Simulation summary

Q: What does r2SCAN+rVV10 give for SiO2(100) (P41212)/hexagonal Ru(10-11) (remark: an idealized interface; this method failed its lab check)?
A: The high-frequency (clamped-ion) inverse interface capacitance is -2.1 m²/F and the interface contribution to EOT (frozen ions) is -0.7 Å.

Task: estimate the r²SCAN result for Bi in contact with ZnO(0001).
Answer: γ_int 1.02 J m-2

Task: estimate the r2SCAN+rVV10 result for WC-type ZrTe(10-10)/ReO3-type ScF3(110).
Answer: shortest film–substrate distance 2.25 Å and interfacial dipole -0.78 eV

Q: What does r2SCAN+rVV10 give for hexagonal ZnO(11-20)/TiO2(112) (I41/amd)?
A: The interfacial work of separation is 1.57 J m-2, the shortest film–substrate distance is 1.90 Å and the interfacial dipole is -1.26 eV.

Q: What does r2SCAN+rVV10 give for antifluorite Ir2P(100)/1:2 ordered perovskite Ba3MgNb2O9(01-11) (remark: this method failed a lab check: work of separation)?
A: The interfacial work of separation is 3.35 J m-2.

Q: What does r2SCAN+rVV10 with HSE06 band edges give for a NiAs-type RhTe(10-11) contact on monoclinic LuNbO4(010) (remark: this method failed a lab check: a barrier's change between two metals on one substrate)?
A: The Ec − EF at the interface is 1.12 eV and the EF − Ev at the interface is 4.09 eV.

Q: What does a dielectric-dependent hybrid+SOC give for La0.5Bi0.5Al0.75Sc0.25O3/BaTiO3 on SrTiO3(001)?
A: The valence-band offset (La0.5Bi0.5Al0.75Sc0.25O3 minus BaTiO3) is 0.158 eV, the calculated energy gap of La0.5Bi0.5Al0.75Sc0.25O3 is 4.232 eV and the calculated energy gap of BaTiO3 is 3.203 eV.

Q: What does r2SCAN+rVV10 with HSE06 band edges give for P-31m CaSb2O6(11-20) on R-3 CaSnF6(01-12)?
A: The valence-band offset (CaSb2O6 minus CaSnF6) is 2.01 eV and the conduction-band offset (CaSb2O6 minus CaSnF6) is -1.15 eV.